Calculated properties

DFT-HSE06 predicts that Sr2CoGe (R3m) (-2% uniaxial strain along [0001]) has a calculated electronic band gap of 0.00 eV.
DFT-HSE06 predicts that HgMoF₆ (P6₃/mmc) has a calculated electronic band gap of 0.78 eV.
DFT-PBEsol gives Na₂MnSnO₄ (P2/m) (ferromagnetic order) a calculated electronic band gap of 0.00 eV.
DFT-PBEsol predicts that Ca₂HfS₄ (Pbam) (same cell size and shape as Sr₂HfS₄) has a hole eff. mass (directional harmonic avg.) of 0.628 mₑ.
r2SCAN+rVV10 gives CoTeBr (P2₁/m) (same cell size and shape as CoTeI) an incompressibility of 14 GPa.
PET-OMat-S (machine-learned potential) predicts that CrRuPd6 (P4/mmm) has a C44 of 88.52 GPa, a Poisson's ratio (Voigt–Reuss–Hill average) of 0.283, a longitudinal sound velocity v_l (polycrystalline) of 4.420 km s⁻¹, a v_t (polycrystal) of 2.432 km s⁻¹ and a Debye temperature derived from elastic moduli of 328.4 K.
DFT-PBEsol predicts that CoPt (Pnma) has a longitudinal sound velocity v_l (polycrystalline) of 4.800 km s⁻¹, a v_t (polycrystal) of 2.372 km s⁻¹ and a Debye temperature derived from elastic moduli of 337.4 K.
PET-OMat-S (machine-learned potential) predicts that TiCo2CuAl2 (Amm2) has a lowest q = 0 optical phonon frequency ν_opt (minus sign if imaginary) of 74.21 cm⁻¹.
LAK predicts that ordered Sn₁.₂₅Si₀.₇₅Pb (P3m1) (1 GPa) has a density of states within about 0.4 eV of the Fermi energy of 0.167 states/eV per atom.
PBEsol+DMFT gives TaFeGa₅ (P4/mmm) a maximum long-time d-shell magnetic moment in the paramagnetic phase of 0.228 μB, a highest instantaneous on-site magnetic moment of the d electrons of 1.681 μB and an effective mass enhancement of 1.160.
DFT (LDA) gives AuRhO₂ (R3̄m) a hole eff. mass (directional harmonic avg.) of 2.101 mₑ.
DFT-r2SCAN gives TaVPd (P4mm) (3 GPa) a mean atomic volume of 15.2 Å³ per atom.